Computed values

compound, space group, system, functional, isotropic ¹⁴N hyperfine coupling a [MHz], axial ¹⁴N hyperfine coupling b (A∥ = a + 2b) [MHz], quadrupole coupling eQVzz/h of ¹⁴N [MHz], net spin on the atom (in its Voronoi cell) [electrons]
wurtzite AlN, P63mc, "C on Al's site, charge 0, spin 1/2, about Cs symmetry, nucleus: N with 1 C at 1.49 Å and 3 Al at 1.94 to 2.00 Å, 1.49 Å from the atom with the most spin, mean of 2 alike", DD-PBE0 on HSE06 geometries, -2.67, 2.81, 3.31, 0.045
β-Si3N4, P63/m, "C on Si's site next to a vacancy of N, charge -2, spin 1/2, on the N site with 3 Si at a mean 1.74 Å, about C1 symmetry, nucleus: N with 2 Si at 1.62 Å, 2.71 Å from the atom with the most spin", DD-PBE0 on HSE06 geometries, 8.68, 0.96, 0.96, 0.023
wurtzite GaN, -, "Ni at an interstitial site, charge +2, spin 1, about C3v symmetry, nucleus: N with 4 Ga at 1.99 to 2.01 Å and 1 Ni at 2.32 Å, 2.32 Å from the atom with the most spin, mean of 3 alike", DD-PBE0 on HSE06 geometries, 8.88, 2.22, -0.82, 0.073